perovskite SrTiO3 with 1 Zn for Ti and 2 La for Sr in 4 formula units, lowest arrangement found, stress-free, space group P1, pseudocubic axes a ≤ b ≤ c / DFT (LDA) (remark: not checked against measurements; omits the quantum motion that keeps real SrTiO3 non-polar; includes local shifts around the defects) / mean polar displacement of Ti along a 0.006 Å / mean polar displacement of Ti along b 0.051 Å / mean polar displacement of Ti along c 0.028 Å